DFT results

r2SCAN meta-GGA predicts that a neutral vacancy on the strontium sublattice in SrPdZnGa2 [I-4m2] (25-atom cell, from the pure elements) has a formation enthalpy of 3.31 eV.